Simulation summary

compound, space group, system, method, remark, result
wurtzite GaN with Ca on 25% of the cation sites and Ge on 25% of the cation sites, -, "stress-free, one quasi-random Ga24Ca12Ge12N48 cell, lowest unconstrained path found for polarization reversal in 48 formula units", HSE06 on r2SCAN+rVV10 geometries, not checked against measurements, polarisation switching barrier 61.1 meV per formula unit
Ga-Zn-O in the amorphous phase (Ga:Zn at. ratio 5:1), -, "Ga atom (bonded to 4 O; 2.48 Å from the defect) at an O vacancy (charge +2; the missing O was bonded to 3 Ga and 1 Zn; nearest metals Zn at 2.3 Å, Ga at 2.4 Å, Ga at 2.5 Å, Ga at 2.6 Å and Ga at 3.2 Å)", HSE06 on r2SCAN geometries, such values missed their lab check; a learned potential made the glass; includes a lasting rearrangement of the glass, quadrupole interaction constant C_Q of the ⁷¹Ga nucleus -17.7 MHz
titanium carbide (TiC), #225, "I diffusing interstitially, at rest I takes a site of C and pushes that atom out", r2SCAN + harmonic transition-state theory, "not checked against measurements; the small cell strains the interstitial, raising its energy; the small cell strains the saddle, raising its energy; a lower path may have been missed; most of the impurity would be trapped at vacancies, so a measured diffusivity would be lower", "log10 diffusivity (m²/s, T = 100 °C) -84.0; log10 diffusivity (m²/s, T = 400 °C) -49.4; log10 diffusivity (m²/s, T = 800 °C) -33.3; activation energy for diffusion from the Arrhenius slope at 400 °C 5.76 eV; log₁₀[D₀/(m² s⁻¹)] at 400 °C -6.3"
gallium nitride (GaN), -, "(Cd_Ga–S_N) defect complex, charge 0, atom: Cd with 3 N at 2.14 to 2.15 Å and 1 S at 2.42 Å, part of the defect", PBEsol ΔSCF on r2SCAN geometries, "such values missed their lab check, which had only other elements", Cd 3d binding energy minus that of cadmium substituting for gallium in charge state -1 0.74 eV
"aminated monoclinic HfO2(001), with 3.8 bridging NH2 and 3.8 bridging OH per nm², then modified (added HCl: 1.9 per nm²)", -, "recoil ejection of Cl from the surface, kick along the outward normal to the Cl atom, which has 2 Cl-Hf bonds to the surface and lies 0.96 Å below the highest atom, 1.06 nm² cell at 0 K, one trajectory after a recoil of 6.975 eV", r2SCAN molecular dynamics, -, PE gain (t = 8.68 fs) 0.41 eV; PE gain (t = 17.68 fs) 0.96 eV; PE gain (t = 26.68 fs) 1.39 eV; PE gain (t = 35.68 fs) 1.71 eV; PE gain (t = 46.18 fs) 2.03 eV; PE gain (t = 55.18 fs) 2.32 eV
Zn4SeS3, P-43m, "interstitial Li, an ordered alloy", DD-RSH-CAM + a hydrogenic model with r2SCAN's band mass, a lower state may be missing; this method missed its lab check, (1+/0) level relative to the valence band maximum 3.67 eV; (1+/0) level's depth below the conduction band minimum 0.03 eV
amorphous In-Ga-Zn-O (In:Ga:Zn = 1:1:2), -, "In atom (neighbours O at 2.06, 2.08, 2.09, 2.19 and 2.41 Å; nearest metal Ga at 2.88 Å), defect-free, quenched sample 8", r2SCAN ΔSCF, not checked against measurements; a learned potential made the glass, "E_B(In 3d) − ⟨E_B(In 3d, defect-free film)⟩ 0.26 eV"
N atom with a dangling bond and two back bonds to Si near the boundary between nitridated SiO2 and the (001) Si substrate, -, "1.9 Å into the amorphous SiO2 from interface 2, total charge +1, reaction: N-H → bare N + H on a nearby anion", HSE06, "one path at one site in one model; a carrier stays in the bands, so the reacting atoms have another charge; not checked against measurements", "energy barrier from the initial state to the transition state 3.17 eV; activation energy for the reverse reaction, E_a,r 0.65 eV; energy of the final state relative to the initial state 2.52 eV"
Mo diffusion along the coincidence interface of Ru(0001) with Ti-terminated TiN(111), -, "matched at 16:13 surface cells, rotated by 13.9°, TiN strained by 0.3% and 0.3%", r2SCAN, this method missed its lab check; an idealized interface, ΔE_sub of Mo relative to the most stable Mo state there 0.00 eV; energy of the Mo–vacancy complex on Ru sites above the most stable Mo configuration there 1.68 eV
free-standing (100) slab of polar orthorhombic (Pca21) ZrO2 with 6 cation layers, -, "polar axis c, 1×2 cell, bare, doped with 2 Lu for Zr and 1 O vacancy per 51 Å² cell, dopants in the middle layers", one-shot HSE06 on r2SCAN+rVV10 orbitals and geometries, not checked against measurements; the doped film is only metastable; the k-mesh can miss a band edge; 4f levels left out, ionisation energy on the higher-vacuum-level side 8.35 eV; ionisation energy I measured to the lower of the slab's two vacuum levels 8.06 eV; electron affinity of the surface with the higher vacuum level 3.40 eV; EA (lower-vacuum-level face) 3.11 eV; calculated E_g (counting any surface states) 5.0 eV
α-Ga2O3 (R-3c) with Cl on 2.08% of the O sites (1.3×10²¹ cm⁻³), -, "periodic array of neutral dopants, at the undoped r2SCAN lattice, no spin-orbit coupling", r2SCAN, not checked against measurements, "VBM energy of the doped crystal relative to the pristine VBM, after alignment at the host cores -0.020 eV; unfolded spectral weight of the valence band maximum 96 %; chlorine character of the valence band edge 1.9 %; doping-induced conduction band edge shift (aligned at the host cores) 0.008 eV; remaining spectral weight at the bottom of the conduction band 98 %; Cl contribution to the conduction band minimum 0.9 %"
gas-phase oxidative addition of PH3 to Rh(Me-amd)(CO) to give RhH(Me-amd)(PH2)(CO), -, "Me-amd: N,N'-dimethylacetamidinate", r2SCAN-D4//ωB97X-D3(BJ), the same calculation in ωB97M-V missed its lab check on transition metals' reaction enthalpies; the bond is only partly broken in the product, ΔH of reaction at 298 K -151.7 kJ mol⁻¹
gaseous SnH2(CO), -, name: carbonyldihydridotin, G0W0@ωB97X-D3(BJ)//ωB97X-D3(BJ), not checked against measurements, "binding energy of occupied level 2 counted down from the HOMO, degenerate levels counted once 10.7 eV; binding energy of occupied level 3 counted down from the HOMO, degenerate levels counted once 13.6 eV; binding energy of occupied level 4 counted down from the HOMO, degenerate levels counted once 17.2 eV; binding energy of occupied level 5 counted down from the HOMO, degenerate levels counted once 17.6 eV; binding energy of occupied level 6 counted down from the HOMO, degenerate levels counted once 20.4 eV; binding energy of occupied level 7 counted down from the HOMO, degenerate levels counted once 36.6 eV"
amorphous Ga2O3 (a-Ga2O3), -, "O atom (bonded to 3 Ga; 3.19 Å from the defect) at an O vacancy (charge +2; the missing O was bonded to 3 Ga; nearest metals Ga at 1.7 Å, Ga at 2.1 Å, Ga at 2.8 Å, Ga at 3.1 Å and Ga at 3.6 Å)", r2SCAN, "not checked against measurements; a learned potential made the glass; includes a lasting rearrangement of the glass; without the cell's charged background, about 0.2 eV higher per unit of positive charge; with the core hole its sign may differ", O 1s BE shift (initial state only) vs. mean O BE of the defect-free film 0.08 eV; initial-state O 1s core-level binding energy shift relative to the same atom in the defect-free structure 0.21 eV
tantalum nitride (TaN), #189, Be_i center, PBEsol on r2SCAN geometries, not checked against measurements; may not be converged with the cell's size, Be defect formation energy (reference: elemental bulk Be) 4.78 eV
hydroxylated (0001) slab of hexagonal La2O3 bearing 10.0 OH per square nanometer of surface, -, "reaction O-H* + ZrCl4 → O-ZrCl3* + HCl (first ligand exchange), 1.20 nm² cell", r2SCAN+rVV10, a more strongly bound state lies off this path; other bonds change too, zero-point energy correction to the adsorption energy before reaction 0.02 eV
InP (F-43m) with Ca on 6.25% of the In sites (1.2×10²¹ cm⁻³), -, "periodic array of neutral dopants, at the undoped r2SCAN+rVV10 lattice, no spin-orbit coupling", r2SCAN, the same calculation in HSE06 missed its lab check, "calculated bandgap shift upon doping, measured between the host-like band edges 0.163 eV"
reaction Ir(EtCp)(cod)* → Ir(cod)* + (EtCp)* on Ir(111) precovered with 3.7 CO per nm², -, "1.61 nm² cell, cod: 1,5-cyclooctadiene", harmonic transition-state theory on r2SCAN+rVV10//rev-vdW-DF2, "the same calculation in rev-vdW-DF2 missed its lab check on clean surfaces' barriers; the barrier may be too high, as the path starts above the reactants' lowest state; any barrier to entering the layer is left out; DFT didn't follow the whole path; may be too fast, as any rise to the separated fragments isn't counted", "log10 γ (reaction probability per gas-phase collision with the surface, no blocking by the layer, 300 °C) -0.2"
Ti diffusion along the coincidence interface of Rh(111) with N-terminated TiN(111), -, "matched at 16:13 surface cells, rotated by 13.9°, TiN strained by -0.4% and -0.4%", PBEsol, the same calculation in r2SCAN missed its lab check; an idealized interface, migration energy of the Ti–vacancy pair on Rh sites along [-101] 2.29 eV; migration energy of the Ti–vacancy pair on Rh sites along [1-21] 2.29 eV
gas-phase dissociation CoCp(CO)(OH2) → CoCp(OH2) + CO, -, -, r2SCAN-D4//ωB97X-D3(BJ), not checked against measurements; a ground state's spin is unsure, bond dissociation energy at 0 K 1.94 eV
amorphous InGaZnO4 with 6.9 OH groups/nm², -, "F atom (in F4Mo; bonded to Mo) of the adsorbed product of the step O-H* + O-MoF5* → (O)2MoF4* + HF (earlier: MoF6 binds at O-H and loses F as HF), coverage 0.86 per nm²", r2SCAN on r2SCAN+rVV10 geometries, "one small patch, and a learned potential made the glass; the surface is metastable, as it has a lower form; the product may have lower forms", "Bader charge on F in the ground state -0.61 e; Bader charge on core-ionised F, counting the hole's positive charge 0.03 e; adsorbate Bader electron gain in the core-hole state (overstates charge transfer) 0.33"
tetragonal P42/nmc HfO2 in which N replaces 1.56% and H replaces 1.56% of the anions, -, "stress-free, Hf32O62NH cell", r2SCAN, not checked against measurements, shortest cell edge in the pseudocubic setting 5.059 Å; intermediate-length cell edge in the pseudocubic setting 5.059 Å; largest pseudocubic lattice parameter 5.193 Å
β-Si3N4(0001) slab terminated by 6.0 NH2 and 6.0 NH per square nanometer of surface, -, "C atom (in C4H12N2Sb; bonded to 3 H and N; one of 4 alike) of the adsorbed product of the step N-H* + Sb(NMe2)3 → N-Sb(NMe2)2* + HNMe2, coverage 0.67 per nm²", PBEsol ΔSCF on r2SCAN+rVV10 geometries, "its lab check passed, but had no case like this; the product may have lower forms; less sure, as electrons probably drifted into a level that the hole pulls down", "C 1s binding energy (referenced to the vacuum level of the adsorbate-free surface, calibrated to one measured line) 289.75 eV"
all-amorphous Al2O3-on-InGaZnO4 stack, -, O atom (bonded to 3 Al at 1.77 to 1.88 Å; 4.1 Å from the defect's centre; 3.7 Å into the amorphous Al2O3 from the interface) at an O vacancy with added 2 F (charge 0; 2.4 Å into the amorphous Al2O3 from the interface) in a stack, PBEsol ΔSCF on HSE06 geometries, atoms' shifts narrowly missed their lab check; one small model of the interface, O 1s XPS peak shift toward higher binding energy from the average position inside the amorphous Al2O3 before the defect is introduced 0.50 eV; ΔE_init(O 1s) relative to the mean binding energy inside defect-free a-Al2O3 0.46 eV; screening contribution to the O 1s binding-energy shift with respect to the average inside the a-Al2O3 without the defect 0.04 eV